DFT results

DFT (r2SCAN) gives Pd2Ni4Sc2B (space group No. 123) a mean atoms-in-molecules (AIM) charge on Sc of 1.63 e, a mean atoms-in-molecules (AIM) charge on Ni of -0.36 e, a mean atoms-in-molecules (AIM) charge on Pd of -0.70 e and a mean atoms-in-molecules (AIM) charge on B of -0.38 e. r2SCAN+rVV10 predicts that C22H18O8Zn (space group No. 5) has a mean atoms-in-molecules (AIM) charge on Zn of 1.40 e, a mean atoms-in-molecules (AIM) charge on H of 0.26 e, a mean atoms-in-molecules (AIM) charge on C of 0.18 e and a mean atoms-in-molecules (AIM) charge on O of -1.26 e. r2SCAN+rVV10 predicts that Cs2Ag2Ni(SCN)6·2H2O (space group No. 14) has a mean atoms-in-molecules (AIM) charge on Cs of 0.87 e, a mean atoms-in-molecules (AIM) charge on Ag of 0.46 e, a mean atoms-in-molecules (AIM) charge on Ni of 1.40 e, a mean atoms-in-molecules (AIM) charge on C of 0.54 e, a mean atoms-in-molecules (AIM) charge on O of -1.22 e and a mean atoms-in-molecules (AIM) charge on N of -1.40 e. DFT (r2SCAN) gives TbNi4B (space group P6/mmm) a mean atoms-in-molecules (AIM) charge on Tb of 1.57 e, a mean atoms-in-molecules (AIM) charge on Ni of -0.31 e and a mean atoms-in-molecules (AIM) charge on B of -0.33 e. r2SCAN+U gives Cu6RhF12 (space group R-3) a mean atoms-in-molecules (AIM) charge on Cu of 1.15 e, a mean atoms-in-molecules (AIM) charge on Rh of 1.65 e and a mean atoms-in-molecules (AIM) charge on F of -0.71 e. r2SCAN+U gives NpBa3O6 (space group No. 12) a mean atoms-in-molecules (AIM) charge on Ba of 1.58 e, a mean atoms-in-molecules (AIM) charge on Np of 2.78 e and a mean atoms-in-molecules (AIM) charge on O of -1.25 e. DFT (r2SCAN) predicts that AlCr8Ta3 (space group No. 156) has a mean atoms-in-molecules (AIM) charge on Ta of 0.68 e, a mean atoms-in-molecules (AIM) charge on Cr of -0.38 e and a mean atoms-in-molecules (AIM) charge on Al of 1.01 e. r2SCAN+rVV10 predicts that AsTe3 (space group No. 166) has a mean atoms-in-molecules (AIM) charge on As of -0.05 e and a mean atoms-in-molecules (AIM) charge on Te of 0.02 e. DFT (r2SCAN) gives SrRhC2 (space group P41) a mean atoms-in-molecules (AIM) charge on Sr of 1.46 e, a mean atoms-in-molecules (AIM) charge on Rh of -0.05 e and a mean atoms-in-molecules (AIM) charge on C of -0.71 e. DFT (r2SCAN) predicts that Ca4PdCu3 (space group Pmm2) has a mean atoms-in-molecules (AIM) charge on Ca of 1.32 e, a mean atoms-in-molecules (AIM) charge on Pd of -1.63 e and a mean atoms-in-molecules (AIM) charge on Cu of -1.21 e. r2SCAN+rVV10 predicts that KAl2(PO4)2(OH)·4H2O (space group Pba2) has a mean atoms-in-molecules (AIM) charge on K of 0.89 e, a mean atoms-in-molecules (AIM) charge on Al of 2.61 e, a mean atoms-in-molecules (AIM) charge on H of 0.64 e, a mean atoms-in-molecules (AIM) charge on P of 3.90 e and a mean atoms-in-molecules (AIM) charge on O of -1.51 e. DFT (r2SCAN) predicts that Zr3MnAl3Ge2 (space group P-62m) has a mean atoms-in-molecules (AIM) charge on Zr of 1.34 e, a mean atoms-in-molecules (AIM) charge on Mn of -2.81 e, a mean atoms-in-molecules (AIM) charge on Al of 1.11 e and a mean atoms-in-molecules (AIM) charge on Ge of -2.26 e. DFT (r2SCAN) predicts that IrPdLiF6 (space group No. 163) has a mean atoms-in-molecules (AIM) charge on Li of 0.92 e, a mean atoms-in-molecules (AIM) charge on Pd of 1.30 e, a mean atoms-in-molecules (AIM) charge on Ir of 1.79 e and a mean atoms-in-molecules (AIM) charge on F of -0.67 e. DFT (r2SCAN) gives Au2AgPd4 (space group No. 1) a mean atoms-in-molecules (AIM) charge on Pd of 0.01 e, a mean atoms-in-molecules (AIM) charge on Ag of 0.19 e and a mean atoms-in-molecules (AIM) charge on Au of -0.12 e. DFT (r2SCAN) gives SnRh6Sb (space group No. 225) a mean atoms-in-molecules (AIM) charge on Rh of -0.27 e, a mean atoms-in-molecules (AIM) charge on Sn of 0.90 e and a mean atoms-in-molecules (AIM) charge on Sb of 0.75 e. r2SCAN+rVV10 gives AgNdBaS3 (space group No. 63) a mean atoms-in-molecules (AIM) charge on Ag of 0.21 e, a mean atoms-in-molecules (AIM) charge on Ba of 1.50 e, a mean atoms-in-molecules (AIM) charge on Nd of 1.93 e and a mean atoms-in-molecules (AIM) charge on S of -1.22 e.